Computed values

We ran DFT-HSE06 on the LiGeBiTe3 (11-20) surface in P3m1, trigonal (film 4.3 angstroms in thickness) and found that its surface energy is 0.1 J/m².
When Ni6TiSi4 in P-6m2, hexagonal is calculated with DFT (LDA), the density of states within about 0.4 eV of the Fermi level is 0.540 states/eV per atom.
We ran DFT-PBEsol on the GdZnAsO (100) surface in P4/nmm, tetragonal (film 3.9 angstroms in thickness) and found that its surface energy is 0.8 J/m².
When the SrZn2AlSi (100) surface in I4mm, tetragonal (film 10.6 angstroms in thickness) is calculated with SG4, the density of states within about 0.2 eV of the Fermi level is 0.305 states/eV per atom.
We ran HSEsol on a neutral aluminum vacancy defect (Vac_Al) (site 2 of 3) in ordered Ga0.25Al0.75N in Cc, monoclinic (32-site supercell) and found that its calculated gap between filled and empty levels is 1.393 eV, its net spin moment of the cell is 1 μB and its largest spin moment on one atom is 0.556 μB.
We ran r²SCAN+rVV10 on a 2D form of ordered Hf0.6Zr0.4S0.4Se1.6 in Cm, monoclinic (2L) and found that its ionization potential is 6.0 eV.
We ran DFT-r2SCAN on the Sc5IrNi4 (110) surface in P4/mmm, tetragonal (film 8.8 angstroms in thickness) and found that its mean distance to the nearest neighbour is 2.606 Å, its distance between the film's outermost nuclei is 6.946 Å and its shortest distance between two atoms is 2.515 Å.
We ran DFT-PBEsol on Ca2Pd3Sb4 in I4/mmm and found that its density of states within about 0.4 eV of the Fermi level is 0.408 states/eV per atom.
When Al2Ga2STe5 in P1 is calculated with PET-OMAD-S (machine-learned potential), the volume is 29 Å³ per atom.
We ran HSEsol on neutral antisite silicon on the nickel sublattice (Si_Ni) in Ca3Ni4Si4 in I-43m, cubic (33-site supercell) and found that its density of states within about 0.4 eV of the Fermi level is 0.345 states/eV per atom.
When a neutral N vacancy (next to 4 Ta) in MgTa2N4 in Cmcm (42-atom cell) is calculated with DFT-HSE06 (remark: doubtful), the net spin moment of the cell is 0.500 μB and the largest spin moment on one atom is 0.021 μB.
When the Mg4Au3As (10-10) surface in R-3m, rhombohedral (film 4.0 angstroms in thickness) is calculated with DFT-PBEsol, the density of states within about 0.2 eV of the Fermi level is 0.294 states/eV per atom.
When the In3P2Sb (110) surface in Cmc2_1, orthorhombic (film 8.4 angstroms in thickness) is calculated with DFT-PBEsol, the electron affinity is 3.9 eV.
When Sr2ZnNBi in P21/m is calculated with r²SCAN0, the calculated widest gap near the Fermi level is 1.590 eV and the calculated gap between filled and empty levels is 1.590 eV.
We ran PET-OMat-S (machine-learned potential) on palladium replacing tin (Pd_Sn) in scrutinyite-type SnO2 (1 out of 8) and found that its substitution energy is 4.2 eV.
We ran DFT-r2SCAN on the CoCr2Se4 (110) surface in C2/m, monoclinic (film 3.4 angstroms in thickness) and found that its mean distance to the nearest neighbour is 2.400 Å, its distance between the film's outermost nuclei is 2.377 Å and its shortest distance between two atoms is 2.397 Å.
When a neutral Cu vacancy in AuCuAl in Ama2 (36-atom cell) is calculated with DFT-r2SCAN, the mean outward shift of the defect site's first shell of neighbours is -0.036 Å and the largest shift of a host atom is 0.123 Å.
We ran DFT-r2SCAN on cadmium replacing sodium (Cd_Na) in NaMgSb in P4/nmm, tetragonal (Cd doping level: 6.25%) (remark: doubtful: the moment doesn't fit the electron count, so bands are partly filled on this k-mesh) and found that its calculated widest gap near the Fermi level is 0.471 eV and its calculated gap between filled and empty levels is 0.000 eV.
We ran DFT-HSE06 on the RbBrF6 (11-20) surface in R-3m, rhombohedral (film 7.8 angstroms in thickness) and found that its surface energy is 0.0 J/m².
We ran SOGGA on neutral antisite tin on the sulfur sublattice (Sn_S) (site 1 of 2) in ordered SnS0.5Se1.5 in P3m1, trigonal (36-site supercell) and found that its calculated gap between filled and empty levels is 0.000 eV.
When CeIr2Ge2 in P4/nmm, tetragonal is calculated with SOGGA (remark: doubtful: it includes the strain energy of another functional's geometry), the formation energy is -0.8 eV per atom.
When a (101) film of Fe3Pt2Pd (about 10 Å thick ({301} on the underlying tetragonal axes), with Co for the outermost Pt) is calculated with DFT-HSE06, the density of states within about 0.2 eV of the Fermi level is 0.362 states/eV per atom, the spin polarisation near the Fermi level is -33.64 % and the largest spin moment on one atom is 3.466 μB.
We ran DFT-PBEsol on the Ag2Zn2TeO6 (010) surface in C2/m, monoclinic (film 13.8 angstroms in thickness) and found that its electron affinity is 4.4 eV.
We ran BLYP on the (110) surface of Nb2WCrC2 in P4mm (6.7 Å film) and found that its density of states within about 0.2 eV of the Fermi level is 0.627 states/eV per atom.